Calculations on Aurivillius-phase SBT (Cmc21, no. 36) with the Bethe-Salpeter equation for an X-ray absorption spectrum (on r²SCAN's bands) (remark: at one of O's 5 sites) yield a BSE absorption cross-section at the first O K-edge peak of 1.76 Mb. Calculations on KNaTiO3 (C2/c, no. 15) with the Bethe-Salpeter equation for an X-ray absorption spectrum (on r²SCAN's bands) (remark: at one of O's 2 sites) yield a BSE absorption cross-section at the first O K-edge peak of 1.83 Mb. With the Bethe-Salpeter equation for an X-ray absorption spectrum (on r²SCAN's bands), we obtain for orthorhombic perovskite yttrium orthoscandate (remark: at one of O's 2 sites) a BSE absorption cross-section at the first O K-edge peak of 1.90 Mb. Calculations on Sc3AlO6 (R-3, no. 148) with the Bethe-Salpeter equation for an X-ray absorption spectrum (on r²SCAN's bands) yield a BSE absorption cross-section at the first O K-edge peak of 1.60 Mb. With the Bethe-Salpeter equation for an X-ray absorption spectrum (on r²SCAN's bands), we obtain for RbSm(CO3)2 (C2/c, no. 15) a BSE absorption cross-section at the first O K-edge peak of 1.48 Mb. Calculations on BaSrO2 (R-3m, no. 166) with the Bethe-Salpeter equation for an X-ray absorption spectrum (on r²SCAN's bands) yield a BSE absorption cross-section at the first O K-edge peak of 2.23 Mb. Calculations on TlTiSbO6 (P312, no. 149) with the Bethe-Salpeter equation for an X-ray absorption spectrum (on r²SCAN's bands) yield a BSE absorption cross-section at the first O K-edge peak of 1.56 Mb. Calculations on Pr2TiO5 (Pnma, no. 62) with the Bethe-Salpeter equation for an X-ray absorption spectrum (on r²SCAN's bands) (remark: at one of O's 5 sites) yield a BSE absorption cross-section at the first O K-edge peak of 2.02 Mb. Calculations on dirubidium monofluorophosphate (Rb2PO3F) (Pnma, no. 62) with the Bethe-Salpeter equation for an X-ray absorption spectrum (on r²SCAN's bands) yield a BSE absorption cross-section at the first O K-edge peak of 2.45 Mb. With the Bethe-Salpeter equation for an X-ray absorption spectrum (on r²SCAN's bands), we obtain for pseudowollastonite-type strontium metasilicate (remark: at one of O's 5 sites) a BSE absorption cross-section at the first O K-edge peak of 2.22 Mb. With the Bethe-Salpeter equation for an X-ray absorption spectrum (on r²SCAN's bands), we obtain for MgSeO4 (Cmcm) (remark: at one of O's 2 sites) a BSE absorption cross-section at the first O K-edge peak of 3.20 Mb. Calculations on hexagonal barium monoaluminate (P63, no. 173) with the Bethe-Salpeter equation for an X-ray absorption spectrum (on r²SCAN's bands) (remark: at one of O's 6 sites) yield a BSE absorption cross-section at the first O K-edge peak of 1.12 Mb. Calculations on Sr3InRhO6 (R-3c, no. 167) with the Bethe-Salpeter equation for an X-ray absorption spectrum (on r²SCAN's bands) yield a BSE absorption cross-section at the first O K-edge peak of 1.71 Mb. With the Bethe-Salpeter equation for an X-ray absorption spectrum (on r²SCAN's bands), we obtain for Y4Zr3O12 (P-1) (element: O, site: O3) (remark: at one of O's 6 sites) a BSE absorption cross-section at the first O K-edge peak of 1.80 Mb. With the Bethe-Salpeter equation for an X-ray absorption spectrum (on r²SCAN's bands), we obtain for wolframite-type scandium orthotantalate (remark: at one of O's 2 sites) a BSE absorption cross-section at the first O K-edge peak of 1.82 Mb. Calculations on potassium metastannate (K2SnO3) (Pnma, no. 62) with the Bethe-Salpeter equation for an X-ray absorption spectrum (on r²SCAN's bands) (remark: at one of O's 2 sites) yield a BSE absorption cross-section at the first O K-edge peak of 1.84 Mb. Calculations on PrBi2O4Br (P4/mmm) with the Bethe-Salpeter equation for an X-ray absorption spectrum (on r²SCAN's bands) yield a BSE absorption cross-section at the first O K-edge peak of 2.09 Mb. With the Bethe-Salpeter equation for an X-ray absorption spectrum (on r²SCAN's bands), we obtain for Bi6TeO12 (R-3, no. 148) (remark: at one of O's 2 sites) a BSE absorption cross-section at the first O K-edge peak of 1.58 Mb. Calculations on CaY2Ge4O12 (Cmme, no. 67) with the Bethe-Salpeter equation for an X-ray absorption spectrum (on r²SCAN's bands) (remark: at one of O's 4 sites) yield a BSE absorption cross-section at the first O K-edge peak of 1.46 Mb. Calculations on BaSr4O5 (R-3m, no. 166) with the Bethe-Salpeter equation for an X-ray absorption spectrum (on r²SCAN's bands) yield a BSE absorption cross-section at the first O K-edge peak of 1.62 Mb. With the Bethe-Salpeter equation for an X-ray absorption spectrum (on r²SCAN's bands), we obtain for LaV3O9 (P21/m, no. 11) (remark: at one of O's 6 sites) a BSE absorption cross-section at the first O K-edge peak of 1.96 Mb. Calculations on La2O2(SO4) (C2/c) with the Bethe-Salpeter equation for an X-ray absorption spectrum (on r²SCAN's bands) (remark: at one of O's 3 sites) yield a BSE absorption cross-section at the first O K-edge peak of 2.38 Mb. With the Bethe-Salpeter equation for an X-ray absorption spectrum (on r²SCAN's bands), we obtain for orthorhombic strontium zirconium oxide (Pnma, no. 62) (remark: at one of O's 2 sites) a BSE absorption cross-section at the first O K-edge peak of 2.26 Mb. With the Bethe-Salpeter equation for an X-ray absorption spectrum (on r²SCAN's bands), we obtain for Ca2Si3O8 (C2/m) (remark: at one of O's 3 sites) a BSE absorption cross-section at the first O K-edge peak of 1.89 Mb.